{"compound": "NbMo", "space_group": "Cmmm", "method": "GGA-PBEsol", "a [Å]": 3.195, "cell parameter along the b axis [Å]": 4.543, "cell length c [Å]": 4.485, "volumetric mass density [g/cm3]": 9.634, "average nearest-neighbor distance [Å]": 2.753}